HSEsol run on Rh2In3 (space group P-3m1), (0001) surface, 10.9 Å film finished: mean density of states in a window of roughly ±0.2 eV centred on EF = 0.452 states/eV per atom